beta-Ga2O3, complex formed by a sulfur-on-oxygen substitution and a lithium-on-gallium substitution, charge +2, on the Ga site with 6 O at 1.94 to 2.07 Å and the O site with 4 Ga at 1.87 to 2.07 Å, atom: S with 2 O at 1.60 Å, 1 Li at 2.30 Å and 1 Ga at 2.41 Å, part of the defect by r2SCAN ΔSCF (remark: such values missed their lab check, which had only other elements) -> S 2p BE shift referenced to the sulfur-on-oxygen defect with charge 0 5.16 eV, S 2p BE shift due to initial-state effects, relative to the S-on-O defect at q = 0 4.84 eV, final-state component of the S 2p CLS (vs. S_O with q = 0) 0.32 eV
4H-SiC in P63mc, Ga on Si's site next to S on C's site, 4H polytype, charge +1, on the Si site with 4 C at 1.89 to 1.90 Å and the C site with 4 Si at 1.89 Å, atom: S with 3 Si at 2.15 to 2.17 Å and 1 Ga at 2.27 Å, part of the defect by r2SCAN ΔSCF (remark: such values missed their lab check, which had only other elements) -> S 2p BE shift referenced to the sulfur-on-carbon defect with charge +2 -0.77 eV, S 2p BE shift due to initial-state effects, relative to the S-on-C defect at q = +2 -0.78 eV, final-state component of the S 2p CLS (vs. S_C with q = +2) 0.01 eV
monoclinic HfO2 in P2_1/c, complex formed by a sulfur-on-oxygen substitution and an indium-on-hafnium substitution, charge +3, on the O site with 4 Hf at 2.14 to 2.25 Å, atom: S with 2 O at 1.60 to 1.62 Å, 1 In at 2.59 Å and 3 Hf at 2.67 to 3.28 Å, part of the defect by PBEsol ΔSCF on r2SCAN geometries (remark: such values missed their lab check, which had only other elements) -> S 2p BE shift referenced to the sulfur-on-oxygen defect with charge 0 5.58 eV
2H-MoS2, complex formed by a molybdenum vacancy defect and a chlorine-on-sulfur substitution, 2H polytype, at the measured lattice, charge -3, atom: S with 2 Mo at 2.35 to 2.36 Å, 2.5 Å from the defect by r2SCAN ΔSCF (remark: such values missed their lab check, which had only other elements) -> S 2p core-level shift (CLS) referenced to the ideal bulk crystal -2.41 eV, initial-state contribution to the S 2p core-level shift relative to the perfect crystal -2.15 eV, final-state term of the S 2p CLS (referenced to the defect-free bulk) -0.26 eV